Calculated properties

* CSi2 (No. 12): PBEsol electronic density of states near the Fermi level (within about 0.4 eV) 0.290 states/eV per atom
* diniobium pentoxide (No. 10): SevenNet-0 (machine-learned potential) formation enthalpy -2.55 eV per atom [lab value: formation enthalpy -454 kcal/mol, or -2.812 eV/atom (high-temperature form, 298 K)]